Calculated properties

With PET-OMat-S (machine-learned potential), we obtain for MnAu9Pt2 in P4/mmm a VRH shear modulus G of 21.83 GPa, a Young's modulus (Voigt–Reuss–Hill average) of 62.41 GPa, an elastic stiffness c11 of 162.1 GPa, an elastic stiffness c12 of 139.0 GPa, an elastic stiffness c13 of 138.8 GPa and an elastic stiffness c33 of 163.5 GPa.
Calculations on LaY4AlO9 in Cm with SevenNet-0 (machine-learned potential) yield a VRH shear modulus G of 48.82 GPa, a Young's modulus (Voigt–Reuss–Hill average) of 127.3 GPa, a ν_VRH of 0.304, a polycrystalline longitudinal sound velocity of 5.775 km/s, a transverse acoustic velocity v_T in polycrystalline form of 3.065 km/s and an elastic Debye temperature θ_D of 421.4 K.